First-principles data

When a Si dangling bond (backed by three Si, a centre of the Pb family) near the interface of Si(001)/SiO<sub>2</sub> interface, model 3 (0.9 Å into the Si from interface 1, total charge 0, reaction: Si• + H2 → Si-H + H) is calculated with LC-ωPBE (remark: one path at one site in one model; the same calculation in HSE06 missed its lab check), the total-energy change from separated reactants to separated products is 0.96 eV.